We ran r²SCAN on NiTc$_3$ (10-10) (P6$_3$/mmc) (ISPIN = 1) and found that its surface energy per unit area is 2.76 J/m^2.
When Co$_8$Ga$_3$Li$_3$Sn$_5$Ta$_8$ (0001) (R3m) (ISPIN = 1) is calculated with r²SCAN (remark: may be polar), the surface energy per unit area is 2.02 J/m^2.
When B19 NbPt (1 1 1) is calculated with r²SCAN, the surface energy per unit area is 2.25 J/m^2.
When CoFe$_5$Ge$_6$ (1 0 -1) (P2/m) is calculated with r²SCAN, the surface energy per unit area is 1.38 J/m^2.
We ran r2SCAN+rVV10 on germanium ditelluride (01-11) (P-3m1) and found that its surface energy per unit area is 0.36 J/m^2.
When Ba$_4$Ga$_8$Ge$_{15}$ (3 1 2) (I-42m) is calculated with r²SCAN (remark: may be polar), the surface energy per unit area is 0.96 J/m^2.
We ran r²SCAN on AlGa$_{15}$HfO$_{40}$Sn$_7$ (0 0 1) (P1) and found that its surface energy per unit area is 1.11 J/m^2.
We ran r²SCAN on the (2-1-13) surface of Al3VO6 (R3) (remark: may be polar) and found that its surface energy per unit area is 1.91 J/m^2.
When the (010) surface of MnSn2O5 (Cc) is calculated with r²SCAN, the surface energy per unit area is 1.51 J/m^2.
We ran r²SCAN on Al$_2$BeCo$_3$ (1 0 1) (P4/mmm) (ISPIN = 1) and found that its surface energy per unit area is 2.99 J/m^2.
When Hf$_{20}$N$_{40}$Zn$_{19}$ (0 2 1) (Cm) is calculated with r²SCAN, the surface energy per unit area is 1.49 J/m^2.
When Ca$_4$Se$_5$Sn (0 0 1) (I4/m) is calculated with r2SCAN+rVV10, the surface energy per unit area is 0.49 J/m^2.
We ran r²SCAN on Mo$_3$W$_5$Zr$_4$ (10-17) (R-3m) and found that its surface energy per unit area is 3.08 J/m^2.
When copper(II) metavanadate (0 1 0) (P-1) is calculated with r²SCAN, the surface energy per unit area is 0.54 J/m^2.
When the (110) surface of NaLiGd2Si4N8 (Pca21) is calculated with r²SCAN, the surface energy per unit area is 2.16 J/m^2.
We ran r2SCAN+rVV10 on AlAs$_8$Ga$_7$ (3 3 1) (F-43m) (remark: may be polar) and found that its surface energy per unit area is 1.07 J/m^2.
We ran r²SCAN on Hf$_2$Os$_{10}$Sc$_5$Ta$_3$ (0001) (R-3m) and found that its surface energy per unit area is 3.04 J/m^2.
We ran r²SCAN on barium aluminum niobate (10-10) (P6$_3$/mmc) and found that its surface energy per unit area is 1.35 J/m^2.
We ran r2SCAN+rVV10 on the (100) surface of Tl2CuTaTe4 (C2/c) and found that its surface energy per unit area is 0.19 J/m^2.
When BBe$_{12}$C$_7$ (3-2-12) (R-3) is calculated with r²SCAN (remark: perhaps lowered by a distortion), the surface energy per unit area is 0.99 J/m^2.
When CoFeHf (1 0 0) (Imma) is calculated with r²SCAN, the surface energy per unit area is 2.73 J/m^2.
We ran r²SCAN on Co$_2$RhW (2 2 1) (Cmcm) and found that its surface energy per unit area is 2.89 J/m^2.
We ran r²SCAN on the (210) surface of ScVFe2 (Fm-3m) and found that its surface energy per unit area is 1.88 J/m^2.
When the (211) surface of Nb3Ir4Al2Sb3 (P-43m) is calculated with r2SCAN+rVV10 (remark: may be polar), the surface energy per unit area is 2.23 J/m^2.
When BeGa$_2$O$_4$ (1 1 1) (Pnma) is calculated with r²SCAN, the surface energy per unit area is 1.57 J/m^2.
When BaLa$_2$MnO$_5$ (1 1 2) (I4/mcm) is calculated with r2SCAN+U, the surface energy per unit area is 0.95 J/m^2.
When the (113) surface of Ir8Pt2Be3Ga7 (P4mm) is calculated with r²SCAN, the surface energy per unit area is 1.72 J/m^2.
We ran r2SCAN+D4 on S$_6$Sc$_2$Ta (11-22) (P-31m) (remark: perhaps lowered by a distortion) and found that its surface energy per unit area is 0.31 J/m^2.
We ran r2SCAN+U on As$_2$MnO$_6$ (10-12) (P-31m) and found that its surface energy per unit area is 0.90 J/m^2.
When GdIn$_7$Se$_{20}$ (1 0 -2) (P1) is calculated with r2SCAN+rVV10, the surface energy per unit area is 0.20 J/m^2.
We ran r²SCAN on the (103) surface of Nd2CuGa3 (Imm2) and found that its surface energy per unit area is 1.23 J/m^2.
When stannite CZGeS (1 1 2) (I-42m) is calculated with r²SCAN (remark: may be polar), the surface energy per unit area is 0.59 J/m^2.